Calculated properties

Formula & Space group & Case & Theory & Result \\
\hline
Mg$_2$GeO$_4$ (magnesium orthogermanate) & Pnma, orthorhombic & - & GGA-PBEsol & formation energy -2.44 eV per atom \\
SrLa$_5$In$_4$ & P4/mmm, tetragonal & (110) facet, 8.3 Å thin film & HSE06 & calculated band gap 0.00 eV \\